Crystal, Symmetry, Functional, ρ [g/cc], Signed distance to the hull of all other phases (positive above) [meV per atom], Cohesive energy [eV atom⁻¹], Fermi-level density of states [per eV per atom]
Co₂NiSn₃, "Cmmm, orthorhombic", r²SCAN, 8.65, 38, 3.98, 0.31